DFT results

compound & space group & system & expt. & functional & remark & result \\
\hline
TiP$_{2}$O$_{6}$F$_{2}$ & P-3m1, No. 164 & two-dimensional (2D) nanosheet, layer number N = 1 & - & SevenNet-l3i5+D3(BJ) (machine-learned potential) & - & cleavage energy 0.34 J/m2 \\
ordered AlP$_{0.8}$Sb$_{0.2}$ & Imm2, No. 44 & - & - & MACE-MPA-0 (machine-learned potential) & - & shear modulus (Hill average) 40.36 GPa; Young's modulus (Hill average) 104.7 GPa; highest zone-centre vibration of the computed cell 430.5 cm⁻¹; Poisson's ratio (Hill average) 0.297; Vickers hardness (empirical estimate) 6.095 GPa; longitudinal speed of sound in a polycrystal 7.008 km/s \\
Al$_{4}$Co$_{5}$Ta & P4/mmm, No. 123 & - & - & mBEEF & doubtful: it includes the strain energy of another functional's geometry & energy of formation -0.60 eV/atom \\
Pt$_{2}$Ge & P31m, No. 157 & Cu replacing Ge (site 1 of 2), sublattice concentration 1/9 & - & DFT-HSE06 & - & density of states within about 0.4 eV of the Fermi level 0.276 states/eV per atom \\
Ir$_{3}$Cr & P6$_{3}$/mmc, No. 194 & - & - & LDA (VWN) & - & net moment 0.08 μB/atom \\
eta-Ni$_{3}$Ti & P6$_{3}$/mmc, No. 194 & - & - & DFT-PBEsol & - & density of states within about 0.4 eV of the Fermi level 0.293 states/eV per atom \\
MgNi2IrO6 & R3 & - & - & DFT-r2SCAN & doubtful & lattice constant a 5.025 Å; lattice constant c 13.62 Å \\
AlGa$_{4}$InAs$_{6}$ & Pm, No. 6 & neutral Ga antisite on the Al site, vs. pure elements, 48 atoms/cell & - & DFT-HSE06 & doubtful: it includes the strain energy of another functional's geometry & defect formation energy 0.32 eV \\
RuY$_{8}$ & P-62m, No. 189 & - & - & r2SCAN+D3(BJ)-ATM+SOC & - & density of states within about 0.4 eV of the Fermi level 1.214 states/eV per atom \\
MgAg3Zn3 & P63/m & (0001) surface, 9.0 Å film & - & DFT-r2SCAN & - & density of states within about 0.2 eV of the Fermi level 0.395 states/eV per atom \\
Hf2S2SeTe & Pm & sheet, 2 layers & - & HSEsol & doubtful & ionization energy 5.46 eV \\
SnAuPd$_{4}$Cu$_{2}$ & Amm2, No. 38 & - & - & PET-MAD-S 1.6 (machine-learned potential) & - & shear modulus (Hill average) 35.50 GPa; Young's modulus (Hill average) 98.07 GPa; highest zone-centre vibration of the computed cell 203.1 cm⁻¹; energy of mixing from Cu6AuSn and Pd6AuSn in the P-6m2 structure -79.10 meV/atom; Poisson's ratio (Hill average) 0.382; longitudinal speed of sound in a polycrystal 3.946 km/s \\
Pt$_{7}$Rh$_{2}$ & P-31m, No. 162 & Ni replacing Pt (next to 6 Pt and 6 Rh), sublattice concentration 1/21 & - & DFT-PBEsol & doubtful & density of states within about 0.4 eV of the Fermi level 1.567 states/eV per atom; net spin moment of the cell 2.349 μB \\
Hf3TaSe8 & P-3m1 & neutral Ta-on-Hf antisite (site 2 of 2), 36-atom cell, from the pure elements & - & optB88-vdW & doubtful: it includes the strain energy of another functional's geometry & defect formation energy 2.04 eV \\
Au$_{10}$IrAg & P-1, No. 2 & - & - & DFT-PBEsol & - & mean distance from Ag to its 12 nearest neighbours 2.866 Å \\
Sn$_{6}$Cu$_{5}$Au (11-20) & R-3, No. 148 & thickness t = 10.8 Å & - & vdW-DF-cx & doubtful: it includes the strain energy of another functional's geometry & surface energy 1.16 J/m2 \\
RhSrBaGe & R3m, No. 160 & neutral Ba monovacancy, 28 atoms per supercell & - & r2SCAN+SOC & - & density of states within about 0.4 eV of the Fermi level 0.881 states/eV per atom \\
Cr$_{2}$As (001) & P4/nmm, No. 129 & thickness t = 18.7 Å & - & DFT-r2SCAN & - & density of states within about 0.2 eV of the Fermi level 0.957 states/eV per atom; spin polarisation near the Fermi level 56.54 %; largest spin moment on one atom 3.875 μB \\
SnAt$_{2}$ & - & Al replacing Sn in a sheet, sublattice concentration 1/12 & - & SOGGA & - & electron affinity 4.06 eV \\
As$_{5}$P & Aem2, No. 39 & - & - & rev-vdW-DF2 & - & lattice constant a 13.16 Å; lattice constant b 3.696 Å; lattice constant c 10.95 Å; density 5.059 g/cm³; mean distance to the nearest neighbour 2.454 Å; mean spacing of the layers 5.474 Å \\
NiCoZr$_{3}$Si$_{3}$ & Amm2, No. 38 & Au replacing Ni, sublattice concentration 1/6 & - & DFT-HSE06 & - & density of states within about 0.4 eV of the Fermi level 0.423 states/eV per atom \\
GeS$_{2}$ & I-42d, No. 122 & Ru replacing Ge, sublattice concentration 1/10 & undoped GeS2 (phase not stated): band gap 3.4 eV & DFT-r2SCAN & - & calculated widest gap near the Fermi level 0.691 eV; calculated gap between filled and empty levels 0.691 eV \\
Sc2Ir6B & Fm-3m & (111) surface, 13.8 Å film & - & r2SCAN+SOC & - & surface energy 2.55 J/m2 \\
CaNaP (110) & F-43m, No. 216 & thickness t = 9.5 Å & - & DFT-HSE06 & - & surface energy 0.62 J/m2 \\
Zn$_{6}$CoIr & Pmm2, No. 25 & Mg replacing Zn (site 1 of 4), sublattice concentration 1/24 & - & DFT-r2SCAN & - & lattice constant a 4.230 Å; lattice constant b 5.259 Å; lattice constant c 4.743 Å; mean distance from the doped site to its 12 nearest neighbours 2.702 Å; change in volume per atom 0.782 % \\
rock-salt InP & - & Fe replacing In, Fe doping level: 25% & - & DFT (LDA) & - & density of states within about 0.4 eV of the Fermi level 0.727 states/eV per atom; spin polarisation near the Fermi level -33.27 %; net spin moment of the cell 3.061 μB; largest spin moment on one atom 2.683 μB \\
ThLa$_{2}$CaN$_{4}$ (100) & I4/mmm, No. 139 & thickness t = 12.8 Å & - & DFT-r2SCAN & - & ionization energy 2.85 eV \\
Al$_{2}$MgTe$_{4}$ & Ama2, No. 40 & - & - & PET-OMAD-S (machine-learned potential) & - & energy of formation -0.49 eV/atom \\
ordered Mg$_{0.8}$Zn$_{0.2}$In (110) & P4/mmm, No. 123 & thickness t = 8.9 Å & - & BEEF-vdW & doubtful: it includes the strain energy of another functional's geometry & surface energy 0.54 J/m2 \\
InMg$_{7}$ & C2/m, No. 12 & - & - & TASK & - & density of states within about 0.4 eV of the Fermi level 0.343 states/eV per atom \\
SnZn$_{5}$Sc$_{6}$ (010) & Cmmm, No. 65 & thickness t = 21.3 Å & - & HSEsol & - & calculated band gap 0.00 eV \\
RhCoNb$_{6}$ & Pm-3, No. 200 & - & - & DFT-PBEsol & - & bulk modulus 214 GPa \\